DFT results

Compound & Method & Remark & Result \\
\hline
ErAs(100)/As$_2$Te$_3$(100) contact & r2SCAN+rVV10 with HSE06 band edges & this method failed a lab check: a barrier's change between two metals on one substrate; 4f levels left out & electron barrier 0.03 eV; hole barrier 0.63 eV \\
NbB$_2$ on top of 4H-SiC(000$\bar{1}$) & DFT (r2SCAN) & - & interface energy 1.35 J/m² \\
MgO(100)/CoO(100) heterojunction & r2SCAN+rVV10 with HSE06 band edges & - & valence offset (film less substrate) -1.93 eV; conduction offset (film less substrate) 1.15 eV \\
TiSi on top of Si(001), with Er segregation & r2SCAN with HSE06 band edges & this method failed its lab check; 4f levels left out & electron barrier 0.35 eV; hole barrier 0.77 eV \\